Simulation summary

Task: estimate the r2SCAN result for Cs2ThSe3 (Cmcm, No. 63).
Answer: net spin moment 0.00 μ_B/atom

Q: What does HSE06 give for Na3OBr antiperovskite?
A: The calculated smallest direct gap is 3.44 eV.

Q: What does HSE06 give for Th2Sn2N2S3 (R-3m, No. 166)?
A: The calculated smallest direct gap is 1.24 eV, the mass per unit volume is 7.05 g/cm³ and the formation energy ΔEcp relative to the most competing phases is 67 meV/atom.

Q: What does r2SCAN give for Ti4CuP (P4/mcc, No. 124)?
A: The atomic volume is 14.9 Å3/atom.

Q: What does HSE06 give for TiSnO4 (I41md, No. 109)?
A: The calculated VBM–CBM gap is 3.44 eV.

Task: estimate the PET-MAD, harmonic (on a structure that the potential relaxed and DFT didn't) result for InAlO2 (I-42d).
Answer: lowest zone-center optical phonon frequency (MLIP, imaginary shown as negative) -120 1/cm, highest Γ-point phonon frequency without LO-TO splitting (machine-learning potential) 850 1/cm, phonon ω_min over cell-doubling q (ML potential, < 0 if imaginary) -113 1/cm, MLIP minimum phonon frequency ω_min (negative if imaginary, otherwise 0) -120 1/cm and MLIP maximum phonon frequency 879 1/cm

Q: What does the Bethe-Salpeter equation (on r²SCAN's bands) give for MoPoO4(SeO3) (P3m1, No. 156)?
A: The Bethe-Salpeter binding energy Eb of the first singlet exciton is 0.588 eV and the singlet–triplet energy gap ΔEST is 567.2 meV.

Task: estimate the r2SCAN result for B2N (I-4m2).
Answer: formation energy from the elements -0.20 eV atom⁻¹